Computed values

## Nb$_{2}$CAs MAX phase (P6$_{3}$/mmc), (0001) plane strained biaxially by +1.5%, remaining dimensions unchanged
GGA-PBEsol results
density of states within about 0.2 eV of the Fermi energy: 0.356 states/eV per atom
strain energy per atom: 8.749 meV atom⁻¹
mean biaxial stress (tension positive): 6.766 GPa